Simulation summary

wurtzite Al₀.₇₅Sc₀.₂₅N co-doped with Ti on 8.33% of cation sites and C on 8.33% of anion sites, no applied stress, one SQS realization with cell contents Al₃₂Sc₁₂Ti₄C₄N₄₄, uniformly poled (one domain) / r²SCAN+rVV10 / clamped-ion contribution to the piezoelectric constant e33 -0.55 C/m2 / piezoelectric tensor component e33, internal-displacement contribution 3.14 C/m2 / frozen-ion elastic constant C33 369 GPa
dissociation of adsorbed CH₂CHC(O)CHCHCHC into adsorbed CH₂CHC(O)CHCCHC and H on Rh(111) / rev-vdW-DF2 (remark: this method missed its lab check) / activation energy from the adsorbed reactant 0.61 eV